Calculated properties

Calculations on the reaction chain-C6* → CCCC* + C2* on Al-terminated Al3Ti(110) (chain-C6: a chain of bare carbon atoms) with harmonic transition-state theory on rev-vdW-DF2 (remark: this method missed its lab check on barriers) yield a log10(kf/s⁻¹) at 200 °C of 2.6, a log10(kf/s⁻¹) at 300 °C of 4.4, a log10(kf/s⁻¹) at 400 °C of 5.6 and a log₁₀(k_−1/s⁻¹), reverse step, per site with θ = 1 for each reacting adsorbate, T = 300 °C of 7.1.

Calculations on adsorbed N2 on Mo(321) with RPBE//rev-vdW-DF2 (remark: the same calculation in rev-vdW-DF2 missed its lab check on binding energies) yield a G_ads (harmonic), 10 Pa, 200 °C of 0.21 eV, a G_ads (harmonic), 10 Pa, 300 °C of 0.47 eV and a G_ads (harmonic), 10 Pa, 400 °C of 0.72 eV.

Calculations on a Ga atom (bonded to 4 O; 3.46 Å from the defect) at an O vacancy holding two H (charge +2; as one H on metal and a hydroxyl; the missing O was bonded to 1 In, 1 Ga and 1 Zn; nearest metals In at 2.0 Å, Ga at 2.0 Å, Zn at 2.5 Å, Zn at 2.9 Å and Ga at 2.9 Å) in a-InGaZnO4 obtained at a quenching rate of 3 K ps⁻¹ with HSE06 on r2SCAN geometries (remark: such values missed their lab check; a learned potential made the glass) yield a ⁷¹Ga quadrupole coupling constant (C_Q) of -18.9 MHz.

Calculations on regular Ga-O bonding site near the all-amorphous interface of Al2O3 on InGa3Zn2O8 (0.9 Å into the amorphous InGa3Zn2O8 from interface 2, total charge 0, reaction: Ga-O + H2O → Ga-OH + H-O) with r2SCAN+rVV10 + transition-state theory with a kT/h prefactor (remark: one path at one site in one model; not checked against measurements) yield a common logarithm of the zero-point-corrected back-reaction rate in s⁻¹ at 125 °C of 3.3 and a common logarithm of the zero-point-corrected back-reaction rate in s⁻¹ at 400 °C of 7.5.

With r2SCAN on HSE06 geometries, we obtain for Ge_Si in β-silicon nitride (charge -1, spin 1/2, about Cs symmetry, nucleus: Si with 4 N at 1.71 to 1.74 Å, 5.88 Å from the atom with the most spin, mean of 2 alike) (remark: this charge is never the stable one) a site spin magnetisation (Voronoi-cell integration) of 0.006 electrons.

With rev-vdW-DF2, we obtain for the surface species SiHN(C(CH3)(NCH3))(CH3) on mixed-terminated (Ni/Si) NiSi(111) (remark: the surface itself rearranges) a net Bader charge of the adsorbate of -1.39 e, a ΔΦ upon adsorption (1 adsorbate per 1.16 nm²) of -0.93 eV and a harmonic ν_max of the adsorbate of 3018 cm^-1.

With r2SCAN-D4/SMD//B3LYP-D4, we obtain for hydrolysis of Si(OH)3–OSi(OH)3 (a cluster mimicking SiO2) at the Si–O bond promoted by H2SO4(aq) (reactants plus 3 explicit H2O, preformed etchant complex conc. 1 M, associative mechanism, alt. to lowest path found) (remark: this method missed its lab check) an overall free-energy barrier ΔG‡ (25 °C, largest climb from the reactants or any earlier minimum) of 72.4 kJ mol⁻¹.

Calculations on the gas-phase dissociative electron attachment e⁻ + BCl2(OEt) → BCl(OEt)⁻ (as loosely held pieces) + Cl with r2SCAN-D4//ωB97X-D3(BJ) (remark: not checked against measurements) yield a 0 K thermochemical threshold energy of 4.22 eV.